{"compound": "LaPrBr5", "space_group": "P21/m", "method": "r2SCAN+rVV10", "ΔHf [eV atom⁻¹]": -2.17}
{"compound": "BeGeNa2Se4", "space_group": "I-4", "method": "r2SCAN meta-GGA", "ΔHf [eV atom⁻¹]": -0.90}
{"compound": "CeK3Sb2Te6", "space_group": "C2/m", "method": "r2SCAN+rVV10", "ΔHf [eV atom⁻¹]": -0.95}
{"compound": "SrPdBr5", "space_group": "C2/c", "method": "r2SCAN+rVV10", "ΔHf [eV atom⁻¹]": -1.20}
{"compound": "CrKMgSe3", "space_group": "P2_1/m", "method": "r2SCAN+rVV10", "ΔHf [eV atom⁻¹]": -1.17}
{"compound": "BFeNa3O7Si", "space_group": "P2_1/m", "method": "r2SCAN+U", "ΔHf [eV atom⁻¹]": -2.27}
{"compound": "HfMnSi", "space_group": "P4/nmm", "method": "r2SCAN meta-GGA", "ΔHf [eV atom⁻¹]": -0.68}
{"compound": "AgSe", "space_group": "C2/m", "method": "r2SCAN meta-GGA", "ΔHf [eV atom⁻¹]": -0.07}
{"compound": "CuPaRbS3", "space_group": "Cmcm", "method": "r2SCAN+rVV10", "ΔHf [eV atom⁻¹]": -1.53}
{"compound": "C11H10N2O2", "space_group": "Cc", "method": "r2SCAN+rVV10", "ΔHf [eV atom⁻¹]": -0.12}
{"compound": "Ti3NiRhIrGa3", "space_group": "P-6", "method": "r2SCAN meta-GGA", "ΔHf [eV atom⁻¹]": -0.78}
{"compound": "CuF6Fr2K", "space_group": "Fm-3m", "method": "r2SCAN meta-GGA", "ΔHf [eV atom⁻¹]": -2.56}
{"compound": "N7Pa3W", "space_group": "C222_1", "method": "r2SCAN meta-GGA", "ΔHf [eV atom⁻¹]": -1.55}
{"compound": "Ti3TaSn2", "space_group": "Cmmm", "method": "r2SCAN meta-GGA", "ΔHf [eV atom⁻¹]": -0.31}
{"compound": "Au2Si2Y", "space_group": "P4/nmm", "method": "r2SCAN meta-GGA", "ΔHf [eV atom⁻¹]": -0.55}
{"compound": "AgCl8Hg2Rb3", "space_group": "P-3m1", "method": "r2SCAN+rVV10", "ΔHf [eV atom⁻¹]": -1.42}
{"compound": "filled skutterudite PrRu4Sb12", "method": "r2SCAN meta-GGA", "ΔHf [eV atom⁻¹]": -0.38}
{"compound": "Al2SnTe", "space_group": "I-42d", "method": "r2SCAN+rVV10", "ΔHf [eV atom⁻¹]": -0.14}
{"compound": "AgPd8V2", "space_group": "C2/m", "method": "r2SCAN meta-GGA", "ΔHf [eV atom⁻¹]": -0.20}
{"compound": "BaCo4O7Yb", "space_group": "Pna2_1", "method": "r2SCAN+U", "ΔHf [eV atom⁻¹]": -1.97}
{"compound": "CLa3Se2", "space_group": "Fddd", "method": "r2SCAN+rVV10", "ΔHf [eV atom⁻¹]": -1.62}
{"compound": "Bi3O3(PO4)", "space_group": "C2/m", "method": "r2SCAN meta-GGA", "ΔHf [eV atom⁻¹]": -1.74}
{"compound": "Cs3Nd2S6Sm", "space_group": "C2/m", "method": "r2SCAN+rVV10", "ΔHf [eV atom⁻¹]": -2.14}
{"compound": "BeF6KTl", "space_group": "P2_1/m", "method": "r2SCAN meta-GGA", "ΔHf [eV atom⁻¹]": -2.79}
{"compound": "Fe3LiO4", "space_group": "P-1", "method": "r2SCAN+U", "ΔHf [eV atom⁻¹]": -1.67}
{"compound": "EuNi5P3", "space_group": "Cmcm", "method": "r2SCAN meta-GGA", "ΔHf [eV atom⁻¹]": -0.81}
{"compound": "Ga2InMg8", "space_group": "P-1", "method": "r2SCAN meta-GGA", "ΔHf [eV atom⁻¹]": -0.06}
{"compound": "CuMg2Pd3", "space_group": "P4/mmm", "method": "r2SCAN meta-GGA", "ΔHf [eV atom⁻¹]": -0.55}
{"compound": "AuCu4Y", "space_group": "F-43m", "method": "r2SCAN meta-GGA", "ΔHf [eV atom⁻¹]": -0.34}
{"compound": "Al5LiY6", "space_group": "Cmmm", "method": "r2SCAN meta-GGA", "ΔHf [eV atom⁻¹]": -0.41}
{"compound": "CeCs2F6Li", "space_group": "Fm-3m", "method": "r2SCAN+U", "ΔHf [eV atom⁻¹]": -3.56}
{"compound": "Pd2ZnIn", "space_group": "P4/mmm", "method": "r2SCAN meta-GGA", "ΔHf [eV atom⁻¹]": -0.55}